Task: estimate the DFT (r2SCAN) result for Zr3Sn [#194] (remark: without LO-TO splitting).
Answer: top optical phonon 204 cm⁻¹

Task: estimate the DFT (PBEsol) result for Zr4CN [#65] (biaxially strained by -2% in the (010) plane) (remark: without LO-TO splitting).
Answer: top optical phonon 631 cm⁻¹

Task: estimate the DFT (PBEsol) result for Y3GaO6 [#36] (at a pressure of 4 GPa) (remark: without LO-TO splitting).
Answer: top optical phonon 672 cm⁻¹

Task: estimate the DFT (PBEsol) result for Ca4AuCu [I422] (remark: without LO-TO splitting).
Answer: top optical phonon 194 cm⁻¹